Computed values

We ran r²SCAN+SOC on holes in the valence band of Ba9Ge4O (space group I4/m, tetragonal) (remark: The undoped crystal's own electrons and holes change the coefficient by 10 μV/K or more up to 10¹⁸ per cm³ at 300 K, up to 10²⁰ at 600 K and up to 10²⁰ at 900 K, and the second set's often at heavier doping and lower temperature too. Those values, of which some even have their sign reversed, hang on the gap, and on giving electrons and holes the same relaxation time. r2SCAN usually makes a gap too narrow. HSE06 gives these bands a gap of 0.39 eV) and found that its peak τ-scaled power factor σS²/τ at 300 K is 14 ×10¹⁰ W/(m K² s), its peak τ-scaled power factor σS²/τ at 600 K is 23 ×10¹⁰ W/(m K² s) and its peak τ-scaled power factor σS²/τ at 900 K is 27 ×10¹⁰ W/(m K² s).
When holes in the valence band of double perovskite LuBa2SbO6 is calculated with HSE06+SOC, the peak τ-scaled power factor σS²/τ at 300 K is 33 ×10¹⁰ W/(m K² s), the peak τ-scaled power factor σS²/τ at 600 K is 56 ×10¹⁰ W/(m K² s) and the peak τ-scaled power factor σS²/τ at 900 K is 70 ×10¹⁰ W/(m K² s).
When holes in the valence band of BiSbTe3 (space group P2/m, monoclinic) is calculated with HSE06+SOC, the peak τ-scaled power factor σS²/τ at 900 K is 54 ×10¹⁰ W/(m K² s).
We ran r²SCAN+SOC on conduction electrons in PdLaP (space group P63/mmc, hexagonal) (remark: The undoped crystal's own electrons and holes change the coefficient by 10 μV/K or more up to 10²¹ per cm³ at 300 K, up to 10²¹ at 600 K and up to 10²¹ at 900 K, and the second set's often at heavier doping and lower temperature too. Those values hang on the overlap, and on giving electrons and holes the same relaxation time. r2SCAN can close a real gap. HSE06 gives these bands no gap) and found that its peak τ-scaled power factor σS²/τ at 300 K is 0.59 ×10¹⁰ W/(m K² s).
We ran HSE06+SOC on electrons in Ga2TeS2 (space group I41md) and found that its peak τ-scaled power factor σS²/τ at 300 K is 14 ×10¹⁰ W/(m K² s), its peak τ-scaled power factor σS²/τ at 600 K is 38 ×10¹⁰ W/(m K² s) and its peak τ-scaled power factor σS²/τ at 900 K is 55 ×10¹⁰ W/(m K² s).
When conduction electrons in CaO2 (space group I4/mmm, tetragonal) is calculated with HSE06+SOC, the max. power factor/τ (Seebeck magnitude ≥ 100 μV/K, T = 300 K) is 9.2 ×10¹⁰ W/(m K² s).
We ran HSE06+SOC on electrons in Ca3AlN3 (space group P21/c) and found that its max. power factor/τ (Seebeck magnitude ≥ 100 μV/K, T = 600 K) is 8.7 ×10¹⁰ W/(m K² s) and its max. power factor/τ (Seebeck magnitude ≥ 100 μV/K, T = 900 K) is 22 ×10¹⁰ W/(m K² s).
We ran HSE06+SOC on electrons in Ge2Sb2Se5 (space group P-3m1) and found that its max. power factor/τ (Seebeck magnitude ≥ 100 μV/K, T = 600 K) is 44 ×10¹⁰ W/(m K² s).
We ran r²SCAN+SOC on holes in the valence band of La4Ba3O9 (space group R3, rhombohedral) and found that its peak τ-scaled power factor σS²/τ at 900 K is 14 ×10¹⁰ W/(m K² s).
We ran HSE06+SOC on holes in the valence band of K4GeO4 (space group P-1, triclinic) (remark: The holes are so heavy that they may hop rather than move in bands, which the calculation assumes) and found that its peak τ-scaled power factor σS²/τ at 300 K is 5.7 ×10¹⁰ W/(m K² s), its peak τ-scaled power factor σS²/τ at 600 K is 5.6 ×10¹⁰ W/(m K² s) and its peak τ-scaled power factor σS²/τ at 900 K is 4.8 ×10¹⁰ W/(m K² s).
We ran HSE06+SOC on holes in Sr5Ga6O14 (space group P21/c) (remark: The holes are so heavy that they may hop rather than move in bands, which the calculation assumes) and found that its peak τ-scaled power factor σS²/τ at 300 K is 4.5 ×10¹⁰ W/(m K² s) and its peak τ-scaled power factor σS²/τ at 900 K is 4.3 ×10¹⁰ W/(m K² s).
We ran HSE06+SOC on holes in the valence band of Bi2Se2S (space group R-3m, rhombohedral) and found that its peak τ-scaled power factor σS²/τ at 600 K is 37 ×10¹⁰ W/(m K² s) and its peak τ-scaled power factor σS²/τ at 900 K is 63 ×10¹⁰ W/(m K² s).